First-principles data

At the r2SCAN level, intermetallic Co₂PtCu in R-3m shows a formation enthalpy of -0.1 eV/atom. At the VASP (PBE) level, In-doped Ag (dilute limit, −0.5 GPa, 400 °C) (remark: positive pressure is hydrostatic tension) shows an Ω_rel of the solute of 4.04 Å³, a pre-exponential frequency factor of 1.70 THz, an overall activation energy for diffusion of solute atoms of 1.44 eV and a log10 of the solute diffusion coefficient in cm²/s of -12.53. According to r2SCAN, a (010) slab of palladium(IV) oxide in Pnnm has a WF of 7.2 eV. At the DFT code (r2SCAN) level, MoTe₂:Nb ([Nb] = 10^19.8 cm⁻³, growth temperature 700 °C, anion share 0.7) shows a log10 of the free hole concentration p in cm⁻³ of 19.80, an EA − EV of 0.0649 eV and a μ − μ_sat of -0.395 eV. At the PBE level, the (201) surface of Th3Si2 in P4/mbm shows a surface energy of 1.3 J m⁻². According to r2SCAN, the rubidium calcium hydride Rb₂CaH₄ in I4/mmm has a formation enthalpy of -0.4 eV/atom. At the r2SCAN+D4 level, the hafnium zirconium iridium antimonide HfZr₂Ir₃Sb₃ in Imm2 shows a formation enthalpy of -1.1 eV/atom. At the r2SCAN level, a (105) slab of intermetallic Zr₂Ni in I4/mmm (non-spin-polarized) (remark: perhaps lowered by a distortion) shows a surface energy of 1.8 J m⁻². At the r2SCAN+D4 level, Ag2HfBr6 in R-3 shows a total magnetic moment per atom of 0.0 μ_B/atom. According to r2SCAN+rVV10, a (001) slab of BeGa₂As₂I₂ in P-42₁m has a semilocal IP of 5.36 eV and a semilocal EA of 3.42 eV. At the r2SCAN level, zinc gallium oxide in R3m shows a total magnetic moment per atom of 0.0 μ_B/atom. At the r2SCAN+rVV10 level, spinel Y₂CdSe₄ shows a total magnetic moment per atom of 0.0 μ_B/atom. At the r2SCAN level, rhombohedral perovskite LaCuO₃ shows a formation enthalpy of -2.3 eV/atom. According to r2SCAN, the strontium gallium carbide SrGaC₃ in P6/mmm has an atomic volume of 15 Å³ per atom. At the r2SCAN+U level, the cadmium nickel oxide CdNiO₃ in R-3 shows a crystallographic density Dx of 6.70 g/cc and an E_hull (compound itself excluded from the hull) of 73 meV per atom. At the PBEsol level, Os3IrB4 in Fmm2 shows a total magnetic moment per atom of 0.0 μ_B/atom. At the r2SCAN level, LaGaGeO₅ in Pbam shows an atomic volume of 12 Å³ per atom. According to r2SCAN, LiBiZrF8 in I-4 has a self-trapped hole (STH) binding energy of 1.42 eV and a depth of the hole polaron level of 3.09 eV. According to PBE, Cu on the Rh(100) seed (0.05 ML/s deposition at 410 K) has a surface diffusion barrier on terraces of 0.592 eV and an Ea for step descent of 0.484 eV. At the r2SCAN level, ZnSi7AsP in R3m shows a formation enthalpy of -0.1 eV/atom. At the r2SCAN level, HfSnGeO₆ in P312 shows a crystallographic density Dx of 7.68 g/cc, an E_hull (compound itself excluded from the hull) of 90 meV per atom and a cohesive energy per atom of 5.81 eV/atom. According to the study of doping limits (r2SCAN, against HSE06's band edges), the barium magnesium hydride Ba₂MgH₆ in P-3m1 has a p-type dopability limit above the valence band edge of 2.14 eV, a CBM energy minus n-type Fermi-level pinning energy of 0.16 eV and a higher of the two doping limits, each measured into the gap from its band edge of 2.14 eV. At the HSE (32% exact exchange) with Kumagai-Oba charge correction level, Al₄₅Ga₁B₂N₄₈ doped with germanium shows a depth of the (+/−) charge transition level of 0.627 eV, a defect correlation energy U of -0.328 eV and a vertical ionization energy of the defect of 2.21 eV. According to our DFT code (LDA), Si(111) terminated with 2/3 H and 1/3 SH under −2.3% strain (remark: counted from the hydrogen-terminated face) has an additional surface stress of 0.161 N/m.